Computed values

formula & symmetry & functional & reflectance (450 nm) [%] & reflectance (550 nm) [%] & reflectance (633 nm) [%] & reflectance (650 nm) [%] \\
\hline
orthorhombic ZrNb$_3$C$_4$ & Cmmm & DFT (r2SCAN) & 34 & 35 & 42 & 44 \\
tetragonal Ca$_2$CuZn$_3$Al$_4$ & P-4m2 & DFT (r2SCAN) & 55 & 54 & 51 & 53 \\
tetragonal Pt$_2$AgIn$_2$ & P4/mbm & DFT (r2SCAN) & 57 & 62 & 66 & 66 \\
cubic SrLaAl$_4$ & F-43m & DFT (r2SCAN) & 56 & 63 & 60 & 62 \\
rhombohedral Hf$_4$SnS$_8$ & R-3m & DFT (r2SCAN) & 34 & 23 & 18 & 18 \\
tetragonal BaLaAu$_2$ & P4/mmm & DFT (r2SCAN) & 25 & 58 & 57 & 56 \\
tetragonal Ti$_2$VIn & P4/mmm & DFT (r2SCAN) & 53 & 53 & 48 & 48 \\
Pt5Ge & C2/m & DFT (r2SCAN) & 58 & 62 & 66 & 66 \\
Ca3RhN3 & P63/m & DFT (r2SCAN) & 30 & 28 & 23 & 22 \\
tetragonal LaIr$_3$Ga$_4$ & P4/mmm & DFT (r2SCAN) & 52 & 55 & 54 & 53 \\
rhombohedral Ca$_3$YPd$_8$ & R3m & DFT (r2SCAN) & 51 & 55 & 58 & 59 \\
PdBiAs2 & C2/m & DFT (r2SCAN) & 57 & 56 & 55 & 55 \\